{"formula": "trigonal TaMo₃N₄", "sg": "P3̄m1", "xc": "DFT-HSE06", "elastic stiffness coefficient c33 [GPa]": 824.5, "elastic stiffness coefficient c44 [GPa]": 259.7, "Hill-averaged Poisson ratio": 0.236, "speed of sound (longitudinal, polycrystalline) [km/s]": 8.109, "transverse sound velocity vt of the polycrystalline aggregate [km/s]": 4.764, "Debye characteristic temperature from elastic data [K]": 730.4}
{"formula": "Sr2Cu2SiGe", "sg": "P-6m2", "xc": "DFT-PBEsol", "elastic stiffness coefficient c33 [GPa]": 89.71, "elastic stiffness coefficient c44 [GPa]": 31.96, "Hill-averaged Poisson ratio": 0.292, "speed of sound (longitudinal, polycrystalline) [km/s]": 4.503, "transverse sound velocity vt of the polycrystalline aggregate [km/s]": 2.440, "Debye characteristic temperature from elastic data [K]": 287.7}
{"formula": "tetragonal MgCdPt₂In₂", "sg": "P4̄m2", "xc": "DFT-PBEsol", "elastic stiffness coefficient c33 [GPa]": 132.9, "elastic stiffness coefficient c44 [GPa]": 20.44, "Hill-averaged Poisson ratio": 0.392, "speed of sound (longitudinal, polycrystalline) [km/s]": 3.588, "transverse sound velocity vt of the polycrystalline aggregate [km/s]": 1.512, "Debye characteristic temperature from elastic data [K]": 184.4}
{"formula": "trigonal divanadium carbide (V₂C)", "sg": "P3̄1m", "xc": "DFT-HSE06", "elastic stiffness coefficient c33 [GPa]": 503.2, "elastic stiffness coefficient c44 [GPa]": 141.3, "Hill-averaged Poisson ratio": 0.296, "speed of sound (longitudinal, polycrystalline) [km/s]": 8.799, "transverse sound velocity vt of the polycrystalline aggregate [km/s]": 4.736, "Debye characteristic temperature from elastic data [K]": 717.6, "measured": "VC0.5 (alloy, orthorhombic, Pbcn): Debye temperature 490 K (calorimetric)"}
{"formula": "rhombohedral B₆Ge", "sg": "R3̄m", "xc": "DFT-PBEsol", "elastic stiffness coefficient c33 [GPa]": 238.7, "elastic stiffness coefficient c44 [GPa]": 45.24, "Hill-averaged Poisson ratio": 0.298, "speed of sound (longitudinal, polycrystalline) [km/s]": 8.748, "transverse sound velocity vt of the polycrystalline aggregate [km/s]": 4.694, "Debye characteristic temperature from elastic data [K]": 739.3}
{"formula": "LaFe2SiP", "sg": "I4mm", "xc": "DFT-PBEsol", "elastic stiffness coefficient c33 [GPa]": 139.9, "elastic stiffness coefficient c44 [GPa]": 109.0, "Hill-averaged Poisson ratio": 0.218, "speed of sound (longitudinal, polycrystalline) [km/s]": 6.124, "transverse sound velocity vt of the polycrystalline aggregate [km/s]": 3.679, "Debye characteristic temperature from elastic data [K]": 488.1}
{"formula": "rhombohedral BiFeB₂O₆", "sg": "R3̄", "xc": "DFT-PBEsol", "remark": "not the ground state", "elastic stiffness coefficient c33 [GPa]": 163.5, "elastic stiffness coefficient c44 [GPa]": 58.97, "largest single-site spin moment (m_max) [μB]": 3.958, "Hill-averaged Poisson ratio": 0.322, "speed of sound (longitudinal, polycrystalline) [km/s]": 6.310, "transverse sound velocity vt of the polycrystalline aggregate [km/s]": 3.236}
{"formula": "rhombohedral GeSb₂Se₂Te₂", "sg": "R3̄m", "xc": "DFT (LDA)", "elastic stiffness coefficient c33 [GPa]": 85.46, "elastic stiffness coefficient c44 [GPa]": 56.41, "Hill-averaged Poisson ratio": 0.253, "speed of sound (longitudinal, polycrystalline) [km/s]": 3.985, "transverse sound velocity vt of the polycrystalline aggregate [km/s]": 2.292, "Debye characteristic temperature from elastic data [K]": 255.4}
{"formula": "trigonal SrCd₂F₆", "sg": "P3̄1m", "xc": "SOGGA", "elastic stiffness coefficient c33 [GPa]": 55.74, "elastic stiffness coefficient c44 [GPa]": 30.82, "highest Γ-point phonon frequency of the simulation cell [cm-1]": 405.7, "Hill-averaged Poisson ratio": 0.360, "speed of sound (longitudinal, polycrystalline) [km/s]": 4.235, "transverse sound velocity vt of the polycrystalline aggregate [km/s]": 1.979}
{"formula": "tetragonal RuCu₈", "sg": "I4/mmm", "xc": "DFT-PBEsol", "elastic stiffness coefficient c33 [GPa]": 212.7, "elastic stiffness coefficient c44 [GPa]": 95.26, "Hill-averaged Poisson ratio": 0.363, "speed of sound (longitudinal, polycrystalline) [km/s]": 5.142, "transverse sound velocity vt of the polycrystalline aggregate [km/s]": 2.387, "Debye characteristic temperature from elastic data [K]": 353.3}
{"formula": "tetragonal LaRh₂Zn₂B", "sg": "P4/mmm", "xc": "DFT-PBEsol", "elastic stiffness coefficient c33 [GPa]": 220.7, "elastic stiffness coefficient c44 [GPa]": 64.21, "directionally averaged bare plasma frequency [eV]": 3.166, "ab-plane unscreened plasma frequency [eV]": 2.931, "ωp ∥ c [eV]": 3.590, "ρ × λ (directional average) [10⁻¹⁶ Ω m²]": 25.17}
{"formula": "tetragonal TiCrRu₂Ir₄", "sg": "P4/mmm", "xc": "DFT-PBEsol", "elastic stiffness coefficient c33 [GPa]": 498.9, "elastic stiffness coefficient c44 [GPa]": 260.1, "highest Γ-point phonon frequency of the simulation cell [cm-1]": 262.4, "formation energy referenced to the P4/mmm phases of TiCrIr₆ and TiCrRu₆ [meV per atom]": -35.96, "Hill-averaged Poisson ratio": 0.258, "speed of sound (longitudinal, polycrystalline) [km/s]": 5.979}